First-principles data

We ran r2SCAN+rVV10 on the reaction In-O + CH3OH → In-OCH3 + H-O of one molecule with one In-O bond in amorphous In2O3 (at one 2.24 Å bond picked for a low transition state, with the attacked In bonded to 5 O, and the leaving O to 4 In at angles of 97°, 101° and 135° to the bond, in the product) (remark: a learned potential made the glass; other bonds change too; the molecule falls apart with no barrier) and found that its distance from the attacked In to the leaving O is 3.47 Å, its distance from the attacked In to the molecule's O is 2.16 Å, its distance from the molecule's O to the transferred H is 1.51 Å and its distance from the leaving O to the transferred H is 1.01 Å. When one impact of a neutral 25 eV Xe atom on clean Si(100)-p(2×2) asymmetric-dimer surface after addition of 10.2 Cl/nm² (normal-incidence trajectory, lateral offset 1.55 Å from Cl (0.7 Å below top) and 1.81 Å from Cl (1.9 Å below top), T = 0 K) is calculated with RPBE on r2SCAN geometries (remark: not checked against measurements; one trajectory, not a mean), the lasting energy change (of the relaxed slab and whatever left it, at rest, over the untouched slab and the free projectile) is 3.16 eV. When the H interstitial neighboring a Zr-for-Hf substitution (Hᵢ–Zr_Hf) in baddeleyite-type hafnium oxide (charge 0, spin 1/2, about C1 symmetry, nucleus: Zr with 7 O at 2.14 to 2.25 Å and 1 H at 2.34 Å, part of the defect and with the most spin) is calculated with PBEsol on HSE06 geometries (remark: hardly checked against measurements for such a metal; this charge is never the stable one; much of the isotropic part may be the PAW potential's error; the isotropic part is numerically unsure by about 3 MHz; the orbital term is left out, and may be large; the isotropic part lacks core polarization), the isotropic ⁹¹Zr hyperfine coupling a is 51.2 MHz. When interstitial Cr in BiSbTe3 [P2/m] (an ordered alloy) is calculated with HSE, the distance from the Cr atom to its nearest neighbour, Te (charge +3) is 2.79 Å, the distance from the Cr atom to its nearest neighbour, Te (charge +2) is 2.85 Å and the distance from the Cr atom to its nearest neighbour, Te (charge +1) is 2.91 Å. When gaseous NbCl4(OSiMe3) (name: tetrachloro(trimethylsiloxo)niobium) is calculated with ωB97X-D3(BJ), the Hirshfeld charge on the Nb atom is 0.82 e, the least positive Hirshfeld charge on one Cl atom is -0.22 e, the most positive Hirshfeld charge on one Cl atom is -0.18 e and the Hirshfeld charge on the trimethylsiloxo ligand is -0.02 e. When Ag migration by the vacancy mechanism in RhAl [Pm-3m] (on Rh's site, paired with a vacancy of Rh) is calculated with r²SCAN (remark: not checked against measurements; an upper bound; activation energies built on it missed their lab check), the migration barrier (in all three dimensions) is 3.50 eV and the top of the highest hop in which the guest moves (above the lowest guest-vacancy pair) is 2.30 eV. We ran RPBE//rev-vdW-DF2 on Al(CH₃)₃ adsorbed on an aluminum-terminated Al₃Ti(110) slab precovered with 6.4 iodine atoms per nm² (lateral cell area: 1.4 nm²) (remark: the same calculation in rev-vdW-DF2 missed its lab check on clean surfaces; the layer has a lower arrangement that the search missed) and found that its adsorption energy (negative if bound) is 0.13 eV. We ran r²SCAN on an O vacancy with added 2 H near the interface of orthorhombic Hf0.5Zr0.5O2(100) on amorphous SiO2 (0.6 Å into the amorphous SiO2 from interface 1) (remark: one site in one model; includes a wider rearrangement of the stack; not checked against measurements) and found that its passivation reaction energy (negative if exothermic) exchanging atoms with H2 molecules (Fermi level at mid-gap of orthorhombic Hf0.5Zr0.5O2) is 0.14 eV. We ran rev-vdW-DF2//r2SCAN+rVV10 on RuCp2 adsorbed on hydroxylated monoclinic ZrO2(-111), with 2.3 terminal OH, 2.3 bridging OH and 2.3 H2O per nm² (coverage 0.75 × 10¹⁴ cm⁻², molecular state) (remark: not checked against measurements) and found that its adsorption energy (negative if bound) is -0.62 eV. We ran B3LYP-D4/C-PCM on the second transition state in the aqueous cleavage of the Si-C bond of Si(OSiH3)2(OH)-CH3 (a cluster model of a low-k organosilicate) by HF with H3O⁺ (3 further explicit waters, etchant at 1 mol/L, its parts already together, associative path; at this point: Si-C breaks and 2 H transfers) and found that its Si-C distance (bond to the leaving group) is 2.028 Å and its magnitude of the imaginary frequency is 1232 cm-1. When an O atom (bonded to 3 In and 1 Ga; 3.24 Å from the defect) at interstitial H (charge -1; as a hydroxyl; nearest metals In at 2.5 Å, In at 2.5 Å, Ga at 2.5 Å, Ga at 2.6 Å and In at 2.6 Å) in amorphous In-Ga mixed oxide with a molar In-to-Ga ratio of 1:2 is calculated with LAK on r2SCAN geometries (remark: such values missed their lab check; a learned potential made the glass; metals trap two of the electrons, and in HSE06 such forms are almost never as stable as charge +1; the sign means little, as η is near 1), the quadrupole coupling C_Q of ¹⁷O is 3.53 MHz. We ran PBEsol on HSE06 geometries on a La-for-Al substitution neighboring a Ca-for-Al substitution (LaAl–CaAl) in α-alumina [R3̄c] (charge 0, spin 1/2, about C1 symmetry, nucleus: La with 10 O at 2.14 to 2.99 Å, part of the defect, 4.09 Å from the atom with the most spin) (remark: the isotropic part lacks core polarization) and found that its isotropic ¹³⁹La hyperfine coupling a is 3.30 MHz and its axial ¹³⁹La hyperfine coupling b (A∥ = a + 2b) is 72.3 MHz. When the aqueous equilibrium [Cr(C2H3O2)(H2O)5]²⁺ + C2H3O2⁻ ⇌ [Cr(C2H3O2)2(H2O)4]⁺ + H2O (ligand, in any protonation state: acetate) is calculated with r2SCAN-D4/SMD//B3LYP-D4 with 12 explicit outer waters (remark: the same calculation in ωB97M-V/SMD missed its lab check; the method's mean absolute error on like measurements is 2.9 log units), the log10 of the binding constant at 25 °C is 3.4. When a lone V ad-atom on Ni(111) is calculated with r2SCAN+rVV10 (remark: this method missed its lab check on metal adatoms; functionals disagree on its spin), the adsorption energy from the free atom (negative if bound) is -3.801 eV. We ran PBEsol on r2SCAN geometries on the recoil ejection of ZnF from the surface of rearranged form of amorphous InGaZnO4 with OH, then modified (added HF: 5.2 per nm²) (kick along the outward normal to the group ZnF as a whole with ligands that it shared with its neighbours, which has 3 Zn-O, 1 Zn-F and 1 F-Zn bonds to the surface and whose Zn lies 3.80 Å below the highest atom, 1.16 nm² cell at 0 K) (remark: not checked against measurements; a learned potential made the glass) and found that its frozen-atom removal energy (to take neutral ZnF far away with every atom frozen) is 8.16 eV. When the gas-phase reaction GeH₂F₂ + HF → GeHF₃ + H₂ is calculated with CCSD(T)//ωB97X-D3(BJ), the reaction enthalpy at 298 K is -57.8 kJ/mol. We ran rev-vdW-DF2 on the elementary step Si₂H₆(ads) + Cl(ads) → SiH₃SiH₂(ads) + HCl(ads) on tetragonal MoSi₂(112) (Si termination) precovered with 8.1 Cl nm⁻² (lateral cell area: 1.24 nm²) (remark: the layer has a lower arrangement that the search missed; the barrier may be too high, as the path starts above the reactants' lowest state; the surface itself rearranges; the layer rearranges into a higher form than its reference, and a lower one may exist; may include a further rebuilding of the surface) and found that its Si-H distance in the transition state (breaking bond) is 1.78 Å, its H-Cl distance in the transition state (forming bond) is 1.62 Å, its magnitude of the transition state's imaginary frequency (rigid slab) is 732 cm-1, its net Bader charge on the adsorbate in the transition state is -0.21 e and its zero-point correction to the forward barrier is -0.10 eV. When the complex of Ta(CH₃)₃I₂ with Al(CH₃)₂I formed when Ta(CH₃)₂I₃ and Al(CH₃)₃ exchange ligands in the gas phase (calculated as a singlet) is calculated with ωB97X-D3(BJ), the Ta-I distance (bond that the reaction breaks) is 2.99 Å, the Ta-I Mayer bond order (bond that the reaction breaks) is 0.57, the Al-C distance (bond that the reaction breaks) is 3.77 Å, the Al-C Mayer bond order (bond that the reaction breaks) is 0.00, the Ta-C distance (bond that the reaction forms) is 2.15 Å and the Ta-C Mayer bond order (bond that the reaction forms) is 1.17. We ran ωB97M-V//ωB97X-D3(BJ) on the gas-phase reaction MoCl₄ + H₂O₂ → Mo(OOH)Cl₃ + HCl (remark: this method missed its lab check on activation energies) and found that its activation enthalpy at 298 K (from separated reactants, triplet path) is 0.9 kJ/mol. When the gas-phase reaction WOF₂I₂ + HI → WOFI₃ + HF is calculated with ωB97X-D3(BJ), the activation entropy at 298 K and 1 bar (from separated reactants, singlet path) is -146.6 J/(mol K) and the zero-point contribution to the activation enthalpy (from separated reactants, singlet path) is -0.3 kJ/mol. We ran HSE on a C-for-N substitution neighboring a C-for-N substitution (CN–CN) in boron nitride (BN) [F4̄3m] (charge -1, spin 1/2, about C2v symmetry, nucleus: N with 4 B at 1.55 to 1.58 Å, 2.56 Å from the atom with the most spin, mean of 4 alike) and found that its isotropic ¹⁴N hyperfine coupling a is 1.73 MHz, its axial ¹⁴N hyperfine coupling b (A∥ = a + 2b) is 0.75 MHz, its quadrupole coupling eQVzz/h of ¹⁴N is -0.23 MHz, its field-gradient asymmetry η is 0.14, its net spin on the atom (in its Voronoi cell) is 0.011 electrons and its net s spin on the atom (in its PAW sphere) is 0.001 electrons. When the reaction Rh(acac)(cod)* → Rh(cyclo[CCH2CH2CHCHCH2CH2CH])(acac)* + H* on Rh(211) precovered with 11.2 B per nm² (1.78 nm² cell, acac: acetylacetonate, cod: 1,5-cyclooctadiene) is calculated with rev-vdW-DF2 (remark: this method missed its lab check on clean surfaces' barriers; the clean surface was searched harder than the layer; it binds differently on the clean surface), the energy of the transition state less that on the clean surface, both relative to the gas is 0.78 eV. When a substitutional Cu impurity (CuGe) in germanium (Ge) (at the measured lattice, charge -1, spin 1, about C3v symmetry, nucleus: Ge with 4 Ge at 2.45 Å, 6.2 Å from the atom with the most spin, mean of 3 alike) is calculated with DD-PBE0 on HSE06 geometries (remark: the ground state is unsure; probably depends on the cell's size; sensitive to the k-mesh), the net spin on the atom (in its Voronoi cell) is 0.019 electrons. When an adsorbed titanium atom on freestanding single-layer MoS₂ (2H phase) under a biaxial tensile strain of 2% is calculated with rev-vdW-DF2 (remark: not checked against measurements), the binding energy of the free neutral atom to the sheet (positive if bound) is 3.71 eV. We ran binary-encounter-Bethe (BEB) theory on G0W0 levels//ωB97X-D3(BJ) on gaseous InClBr2 (name: dibromochloroindium) (remark: not checked against measurements) and found that its total electron-impact ionization cross section at 100 eV is 14.6 Å², its total electron-impact ionization cross section at 200 eV is 11.4 Å², its total electron-impact ionization cross section at 500 eV is 6.65 Å² and its total electron-impact ionization cross section at 1000 eV is 4.04 Å². When the recoil ejection of N from the surface of initially bare cubic TaN(100), then modified (added O: 5.2 per nm²) (N sitting 0.81 Å below the top atom, 3-fold coordinated to substrate Ta, one run after a 10.39 eV kick straight out along the normal, lateral cell area 0.77 nm², 0 K) is calculated with r2SCAN molecular dynamics, the force pulling the N back (at 4.62 fs) is 4.93 eV/Å, the force pulling the N back (at 9.91 fs) is 5.74 eV/Å, the force pulling the N back (at 15.34 fs) is 2.99 eV/Å, the force pulling the N back (at 23.05 fs) is 2.03 eV/Å, the force pulling the N back (at 33.39 fs) is 1.43 eV/Å and the force pulling the N back (at 43.34 fs) is 0.88 eV/Å. When an α-In2Se3-type monolayer of GaInSSe2 (Se-Ga-S-In-Se from the bottom) (relaxed from a polar start, fourfold metal below and sixfold above) is calculated with r2SCAN+rVV10 (remark: not checked against measurements), the Ga-S distance (Ga with 4 neighbors) is 2.20 Å, the Ga-Se distance (Ga with 4 neighbors) is 2.49 Å, the In-Se distance (In with 6 neighbors) is 2.63 Å and the In-S distance (In with 6 neighbors) is 2.77 Å. We ran harmonic transition-state theory on rev-vdW-DF2 on the elementary step AlH(CH₃)₂* → Al(CH₃)₂* + H* on Al₃Sc(111) (Al/Sc termination, Cl precoverage 8.6 nm⁻²) (lateral cell area: 1.16 nm²) (remark: this method missed its lab check on clean surfaces' barriers; the layer rearranges into a higher form than its reference, and a lower one may exist; the saddle has no imaginary mode on a rigid slab) and found that its log10 of the backward rate constant in s⁻¹ (300 °C, per site at unit coverages) is 9.4. When polar orthorhombic HfO₂ (space group 29) with cation-site Na at 6.25% and compensating O vacancies on 4.69% of the O sublattice (zero external stress, single Hf₃₀Na₂O₆₁ SQS cell, concerted ferroelectric switching by O migration across the cation layers via Pbcm) is calculated with DFT-LDA (remark: the same calculation in r2SCAN+rVV10 missed its lab check; real films switch at far lower fields), the intrinsic coercive field from the path's steepest slope (forward) is 23.5 MV/cm and the intrinsic coercive field from the path's steepest slope (backward) is 20.5 MV/cm. When a C atom (in C6H7; bonded to 3 C, and to Ni of the surface) of reacted Pt(MeCp)Me3 (split into C2H6Pt (on Ni and Si), C6H7 (on Ni and Si) and CH3 (on Si)) on clean NiSi(010) (Pnma setting, b the shortest axis) (surface coverage 0.89 nm⁻²) is calculated with r2SCAN on r2SCAN+rVV10 geometries (remark: the thin slab distorts; the surface is metastable, as it has a lower form; other products may be lower), the Bader charge of C (ground state) is -0.07 e, the Bader charge of C (with the core hole, counting its charge) is -1.20 e and the adsorbate's gain of Bader electrons with the core hole (which overstates the charge transfer) is 0.81. We ran PBEsol on r2SCAN+rVV10 geometries on an m-ZrO₂ (1̄11) slab in vacuum (P21/c, 6 cation layers) (with 2 H2O taken up on each face, doped with 1 Ge for Zr per 44 Å² cell, dopants in the second cation layer) (remark: the same calculation in r2SCAN+rVV10 missed its lab check) and found that its segregation energy from the film's middle (negative if favorable) is -0.111 eV per Ge. When an Y-for-Ge substitution (YGe) in α-quartz germanium dioxide (charge +2, spin 3/2, about C1 symmetry, nucleus: O with 1 Ge at 1.71 Å and 1 Y at 1.98 Å, 2.96 Å from the atom with the most spin) is calculated with DD-PBE0 on HSE06 geometries (remark: a lower, rearranged state exists; a state with opposed spins is lower; the ground state is unsure), the isotropic ¹⁷O hyperfine coupling a is -2.21 MHz, the axial ¹⁷O hyperfine coupling b (A∥ = a + 2b) is -1.75 MHz, the quadrupole coupling eQVzz/h of ¹⁷O is -5.06 MHz and the net spin on the atom (in its Voronoi cell) is 0.031 electrons.